[PBE0-D3(BJ)/SMD//B3LYP-D4 with no outer waters] aqueous conversion of [Ta(C2O4)(OH)4]⁻ (distorted octahedral, singlet, ligand bound by 2 carboxyl O) to [TaO(C2O4)(OH)2(H2O)]⁻ (octahedral, singlet, ligand bound by 2 carboxyl O), balanced by liquid water; ligand, in any protonation state: oxalate (remark: not checked against measurements): standard Gibbs free energy change at 25 °C = 3.3 kJ mol⁻¹
[r²SCAN + Boltzmann transport with a constant mean free path] La2Pd2In (P4/mbm, tetragonal), structure optimized with r2SCAN (remark: this method missed its lab check; the mean Hall coefficient's sign depends on the scattering that is assumed; the bands' parts of the mean Hall coefficient nearly cancel, so unequal scattering could change even its sign): low-field Hall coefficient R0 for H ∥ a at T = 295 K = 1.16 ×10⁻¹⁰ m³/C, initial slope dρ_H/dB of the ordinary Hall resistivity at 295 K for B ∥ c (negative if electron-like) = 2.62 ×10⁻¹⁰ m³/C, direction-averaged initial slope dρ_H/dB of the ordinary Hall resistivity at 295 K (negative if electron-like) = 1.65 ×10⁻¹⁰ m³/C
[PBEsol on HSE06 geometries] m-HfO2, O-site C neighboring an O vacancy defect, charge +1, spin 1/2, on the O site with 4 Hf at a mean 2.20 Å and the O site with 3 Hf at a mean 2.08 Å, about C1 symmetry, nucleus: O with 4 Hf at 2.14 to 2.26 Å, 2.59 Å from the atom with the most spin (remark: this charge is never the stable one): a_iso(¹⁷O) = -23.3 MHz, anisotropic ¹⁷O hyperfine coupling constant b (A∥ = a + 2b) = -10.9 MHz, ¹⁷O CQ = 0.92 MHz, Voronoi atomic spin population ρ = 0.074 electrons
[LAK on r²SCAN geometries] amorphous oxide with a metal composition of In:Ga:Zn = 3:1:1, In atom (bonded to 5 O; 3.96 Å from the defect) at an O vacancy holding one H (charge +1; as H on metal; the missing O was bonded to 2 In and 1 Ga; nearest metals Ga at 1.6 Å, In at 2.2 Å, In at 2.6 Å, In at 3.2 Å and In at 3.6 Å) (remark: such values missed their lab check, which had only other elements; a learned potential made the glass): nuclear quadrupole interaction constant C_Q(¹¹⁵In) = 304 MHz
[LAK on r²SCAN geometries] amorphous oxide with a metal composition of In:Ga:Zn = 3:2:1, In atom (bonded to 6 O; 2.69 Å from the defect) at interstitial H (charge +1; as a hydroxyl; nearest metals In at 2.5 Å, In at 2.7 Å, In at 2.7 Å, In at 2.9 Å and Ga at 2.9 Å) (remark: such values missed their lab check, which had only other elements; a learned potential made the glass): nuclear quadrupole interaction constant C_Q(¹¹⁵In) = -131 MHz
[detailed balance with unit sticking on RPBE//rev-vdW-DF2] Ru(C6H6)(chd) adsorbed on Ru(10-15), chd: 1,3-cyclohexadiene (remark: the same calculation in rev-vdW-DF2 missed its lab check on binding energies; some starts fell apart, so it may be short-lived): base-10 logarithm of the desorption rate constant in s⁻¹ at 200 °C = 6.6, base-10 logarithm of the desorption rate constant in s⁻¹ at 300 °C = 8.7, base-10 logarithm of the desorption rate constant in s⁻¹ at 400 °C = 10.1
[PBEsol + defect scattering theory] CuAl (C2/m, monoclinic), Al antisite on the Cu site, the 4i Cu position whose shortest interatomic distance is 2.49 Å, to Al, lattice parameter β = 125° (remark: not checked against measurements): average residual resistivity per at.% over crystal directions, dilute limit = 2.78 μΩ cm per at.%
[RPBE on r²SCAN geometries] Al3Sc (Pm-3m, cubic), vacancy-mediated migration of Cu, substitutional on the Al site, paired with V_Al (remark: not checked against measurements; activation energies built on it missed their lab check): 3D migration barrier = 0.99 eV, peak energy of the highest impurity–vacancy exchange step, measured from the most strongly bound impurity–vacancy pair = 0.94 eV
[rev-vdW-DF2//r²SCAN+rVV10] Ru(0001) surface covered by disordered RuO2 with 3.8 OH/nm² (Ru native-oxide model), tetrakis(dimethylamido)hafnium adsorbed, 1.57 nm² periodic slab model (remark: not checked against measurements; a structure isn't fully relaxed; includes a change of the surface's moments; includes a rearrangement of the surface; its electronic state is in doubt; one patch of a glass that a learned potential made): molecular ΔE_ads (negative for binding) = -3.02 eV
[RPBE + defect scattering theory] Ni2Si (Pnma, orthorhombic), Ni-site Co, Ni 4c site with nearest-neighbor Si at 2.29 Å (remark: not checked against measurements): average residual resistivity per at.% over crystal directions, dilute limit = 3.90 μΩ cm per at.%
[optB86b-vdW] a bilayer of MoSSe (Se-Mo-S from the bottom) on MoSSe (S-Mo-Se from the bottom) in AbA CbC stacking, sites lettered from the bottom, anions in capitals (remark: not checked against measurements): rigid-layer shear mode frequency = 11.5 cm⁻¹, rigid-layer LBM frequency = 29.2 cm⁻¹
[r²SCAN ΔSCF on r²SCAN+rVV10 geometries] clean α-Al2O3(0001), surface Al atom (bonded to 3 O, and to N of the adsorbate; 0.3 Å above the adsorbate-free surface's top heavy atom) beside intact adsorbed SiH2(NHtBu)2, adsorption density 0.73 nm⁻² (remark: its lab check passed, but had no case like this; partly dissociated, with a bond stretched by over 18%; its calibration, in a metal, may not carry over; a bond of the surface opens): EB(Al 2p3/2) (adsorbate-free surface E_vac = 0, calibrated to one experimental line) = 77.86 eV
[LAK on r²SCAN geometries] amorphous In-Ga-Zn oxide (In:Ga:Zn = 1:1:2), O atom (bonded to 1 In, 1 Ga and 1 Zn; 2.76 Å from the defect) at interstitial H (charge +1; as a hydroxyl; nearest metals Zn at 2.5 Å, Zn at 2.6 Å, In at 2.7 Å, In at 2.8 Å and Ga at 2.9 Å) (remark: such values missed their lab check; a learned potential made the glass; includes a lasting rearrangement of the glass): C_Q (e²qQ/h) of ¹⁷O = 3.70 MHz
[RPBE on r²SCAN geometries] Ir on Pd's site in amorphous Pd78Cu6Si16, mean over sites (remark: the same calculation in r2SCAN missed its lab check; a learned potential made the glass; sites were chosen for an easy hop of the host's atom): vacancy-hop activation energy relative to Pd self-diffusion (migration barrier difference minus binding energy) = 0.26 eV
[HISS] self-trapped holes (a peroxide at charge +2) in amorphous In-Ga-Zn oxide (In:Ga:Zn = 2:1:2), on atoms within a few Å of an O site at the top of the valence band, originally bonded to Zn at 1.91 Å, Zn at 1.95 Å, In at 2.04 Å, Zn at 2.22 Å (remark: a learned potential made the glass; not checked against measurements, and a related check on crystals missed; one site in one model): (2+/0) level's depth below the conduction band minimum = 2.27 eV, (2+/0) level relative to the valence band maximum = 1.05 eV
[PBE0-D3(BJ)] gas-phase reaction Nb(OiPr)5 → Nb(OiPr)4 + OiPr (remark: not checked against measurements): enthalpy of bond dissociation at 298 K = 368.4 kJ mol⁻¹, ΔrS(298 K, 1 bar) = 210 J/(mol K)
[binary-encounter-Bethe (BEB) theory on Hartree-Fock orbitals with an ωB97M-V threshold] gaseous IF7, name: iodine heptafluoride (remark: not checked against measurements): σ_max (total electron-impact ionization) = 9.35 Å², electron ionization (EI) cross-section peak energy = 128 eV
[scalar-relativistic CCSD(T)] carbon–technetium neutral-atom pair in isolation, state: lowest found, energy reference: free atoms (remark: not checked against measurements): pair potential V(r) at r = 0.15 Å = 8535.2 eV, pair potential V(r) at r = 0.2 Å = 5023.8 eV, pair potential V(r) at r = 0.25 Å = 3221.7 eV, pair potential V(r) at r = 0.3 Å = 2123.5 eV, pair potential V(r) at r = 0.35 Å = 1442.9 eV, pair potential V(r) at r = 0.4 Å = 1011.9 eV
[PBE0-D3(BJ)//ωB97X-D3(BJ)] gaseous W(PF3), name: (trifluorophosphine)tungsten (remark: the triplet is spin-contaminated, so the true gap may differ much; a ground state's spin is unsure): spin-state splitting E_triplet − E_quintet (no ZPE) = 0.44 eV
[transition-state theory with Eckart tunneling on ωB97M-V//ωB97X-D3(BJ)] gas-phase reaction MoCl5 + Si(OCH3)(OSiH3)3 → Mo(OSi(OSiH3)3)Cl4 + CH3Cl, second reactant: a molecular model of a methoxy group; surface modeled: silica (remark: not checked against measurements): log10 of the ratio of reaction rate to collision rate at 100 °C in the high-pressure limit = -28.6, log10 of the ratio of reaction rate to collision rate at 200 °C in the high-pressure limit = -24.2, log10 of the ratio of reaction rate to collision rate at 300 °C in the high-pressure limit = -21.2, log10 of the ratio of reaction rate to collision rate at 400 °C in the high-pressure limit = -19.1
[LC-ωPBE-D3(BJ)/SMD//B3LYP-D4] reaction of the silicon oxynitride model cluster Si(OSiH3)2(NH2)-NHSiH3 with H3PO4 in water to break the Si–N bond, associative pathway, 3 additional explicit waters, etchant concentration 1 mol/L (remark: this method missed its lab check; probably overstates the barrier, as another protonated group would leave first; ωB97M-V's Si-N barriers are far below those from measured etch rates): Δ‡G at 25 °C (greatest increase from the reactants or any preceding local minimum) = 22.5 kJ mol⁻¹, log10 of the per-bond transition state theory rate in s⁻¹ at 25 °C in 1 M etchant = 8.9
[harmonic transition-state theory on r²SCAN+rVV10//rev-vdW-DF2] the reaction Rh(CH2CHCH2)3* + O* → Rh(CH2CHCH2)2(CH2CHCH)* + OH* on Rh(111) precovered with 5.1 O per nm², 1.57 nm² cell (remark: the same calculation in rev-vdW-DF2 missed its lab check on clean surfaces' barriers; the slab's lower magnetic state isn't used; may be too fast, as any rise to the separated fragments isn't counted): log10 of the forward rate constant in site⁻¹ s⁻¹ at 200 °C and unit coverages = 6.1, log10 of the forward rate constant in site⁻¹ s⁻¹ at 300 °C and unit coverages = 7.3, log10 of the forward rate constant in site⁻¹ s⁻¹ at 400 °C and unit coverages = 8.1
[rev-vdW-DF2] Langmuir–Hinshelwood step AlF(a) + H(a) → Al(a) + HF(a) on the Al-terminated (110) face of Al3Ta (remark: this method missed its lab check; a lower path, on which other bonds change too, may exist): E_act vs. separately adsorbed reactants = 1.47 eV
[RPBE] C segregant at the N-terminated Ru(0001)/TiN(111) coincidence interface, 1.01 nm² of interface per solute atom, surface cell ratio 16:13, relative rotation 13.9°, residual TiN strain 0.3% / 0.3% (remark: not checked against measurements; an idealized interface, with no sites tried inside the TiN): minimum segregation energy over all sites, relative to an interstitial site in bulk Ru (negative if bound) = -0.28 eV
[ωB97M-V//ωB97X-D3(BJ)] gaseous MoF2Cl2, name: dichlorodifluoromolybdenum (remark: not checked against measurements): IP_vert = 9.52 eV, adiabatic ionisation potential (AIP) = 9.19 eV, vertical electron affinity EA_v = 1.57 eV, AEA = 2.69 eV, negative-ion vertical detachment energy = 3.79 eV
[r²SCAN+rVV10] C (P63/mmc), graphitic structure, in shear on (0001) along [2-1-10], other stresses relaxed: frequency of the softest non-translational phonon mode in a small supercell under 10.1% shear strain (negative values denote imaginary modes) = 0.89 THz
[PBEsol ΔSCF on r²SCAN+rVV10 geometries] silanol-terminated SiO2 (α-cristobalite, (101) face) with 4.9 single ≡Si–OH sites per nm², surface O atom (bonded to Si, and to Mg of the adsorbate; 0.3 Å below the adsorbate-free surface's top heavy atom) beside the adsorbed product of the step O-Mg(C5H5)* + H2O → O-Mg(OH)* + CpH (earlier: MgCp2 binds at O-H and loses Cp as CpH), adsorption density 0.61 nm⁻² (remark: its lab check passed, but had no case like this; the product may have lower forms): EB(O 1s) (adsorbate-free surface E_vac = 0, calibrated to one experimental line) = 536.01 eV, O 1s binding energy shift relative to the substrate peak = -1.93 eV
[r²SCAN+rVV10] fluorinated β-Ga2O3 (010) surface with an F coverage of 11.6 nm⁻², reaction Ga* + 3 F* + 3 SiI4(g) → Ga vacancy + GaI3(g) + 3 SiFI3(g) at a top Ga atom (originally bonded to 3 F and 2 O), in-plane supercell area: 1.37 nm2 (remark: this method missed its lab check on which materials etch; the surface is metastable, as it has a lower form): ΔE_overall per atom removed = 1.53 eV
[DFT (r2SCAN)] amorphous oxide with a metal composition of In:Ga:Zn = 1:2:1, O atom (bonded to 1 In, 1 Ga and 2 Zn; 2.79 Å from the defect) at an O vacancy (charge 0; the missing O was bonded to 3 Ga; nearest metals Ga at 1.6 Å, Ga at 1.8 Å, Ga at 2.4 Å, Zn at 2.7 Å and Ga at 3.5 Å) (remark: such values missed their lab check; a learned potential made the glass): C_Q (e²qQ/h) of ¹⁷O = -3.59 MHz, η (EFG) = 0.45
[DFT-PBEsol] RP-type layered perovskite Ba3Hf2O7, biaxially strained (001) film, ε = 0%, space group I4/mmm (remark: not checked against measurements): minimum Γ-point optical phonon wavenumber (24-atom cell, without LO/TO splitting) = 34 cm⁻¹, max. optical phonon freq. at Γ (24-atom cell, no NAC) = 805 cm⁻¹
[dielectric-dependent range-separated hybrid r²SCAN] Sn on Mo's site in free-standing monolayer 2H-MoS2: stable charge state at midgap Fermi level = 0.00 e, maximum stable defect charge q_max = 1 e, lowest stable charge state = -2 e
[r²SCAN+rVV10] H-passivated In0.5Ga0.5P(001) with a 2×2 reconstruction, reaction Mg(C5H5)2(g) + H* → MgC5H5* + C5H6(g) (exchange with a surface group; the molecule's C atom bonds to the surface group's H atom, and the rest of the molecule stays on the surface) at a surface P atom, each dimer carrying one hydrogen atom, supercell area 1.28 nm² (remark: one random arrangement of the alloy): d(C–H) at the TS (bond formed) = 1.37 Å, TS bond length r(Mg–C), shortest of 5 bonds broken in the reaction = 2.34 Å, TS bond length r(Mg–C), longest of 5 bonds broken in the reaction = 3.24 Å, d(P–H) at the TS (bond cleaved) = 1.74 Å, lower bound on the imaginary mode frequency at the first-order saddle point = 714 cm⁻¹